DFT results

At the HSE06 level, the (100) surface of MgLaCuGa2 in I-4m2 (8.5 Å film) shows a computed band gap of 0.00 eV.
At the HSE06 level, monoclinic AsCuNaRb in P2_1/m shows a computed band gap of 1.33 eV.